Simulation summary

an m-ZrO2 (-111) slab in vacuum (P21/c, 6 cation layers) (with 2 H2O taken up on each face, doped with 1 Al for Zr and 1 interstitial H per 44 Å² cell, dopants in the outermost cation layer) was studied in one-shot HSE06 on r²SCAN+rVV10 orbitals and geometries (remark: the same calculation in r2SCAN+rVV10 missed its lab check), where its energy of segregation from the centre of the film (negative if exothermic) equals -0.935 eV per Al.